Q: What does r2SCAN+rVV10 on rescaled rev-vdW-DF2 geometries give for Ru in place of one Ti atom 4.6 Å below the Si/Ti-terminated C54-TiSi2(131) surface (axes a < b < c) (remark: the same calculation in rev-vdW-DF2 missed its lab check on pure metals)?
A: The substitution energy (Ru taken from solid Ru, Ti returned to solid Ti) is 0.31 eV.

Task: estimate the rev-vdW-DF2 result for tin replacing one host atom in the outermost plane of the ruthenium (0001) surface (remark: this method missed its lab check on pure metals).
Answer: substitution energy (Sn taken from solid α-Sn, Ru returned to solid Ru) -1.78 eV and segregation energy (from the like site 4.2 Å deep, negative if this site is favored) -2.59 eV